bare CoSi2(111), ending in a Si-Co-Si trilayer, surface Si atom (bonded to 3 Co and Si, and to C of the adsorbate; level with the adsorbate-free surface's top heavy atom; one of 2 alike) beside intact adsorbed C2H2, coverage 0.91 per nm² by r2SCAN+rVV10 -> shortest Si-Co bond distance 2.25 Å, longest Si–Co bond 2.35 Å, internuclear distance of the silicon-silicon bond 2.57 Å, d(Si–C_ads) 1.87 Å